Simulation summary

r²SCAN predicts that Li$_{3}$PS$_{3}$ [R3m] has a formation energy of -1.07 eV per atom. RPA@r2SCAN gives barium silicide (BaSi$_{2}$) [P6/mmm] (remark: doubtful: it includes the strain energy of another functional's geometry) a formation energy of -0.34 eV per atom. Experimentally, BaSi2 (Pnma) has a formation enthalpy of -36.6 kcal/mol (298 K). HSE06 gives Ru$_{4}$HfSi$_{3}$ [Im-3m] (remark: doubtful: it includes the strain energy of another functional's geometry) a formation energy of -0.89 eV per atom. MS0 predicts that Mg$_{2}$SiGeO$_{6}$ [C2/m] has a formation energy of -2.45 eV per atom.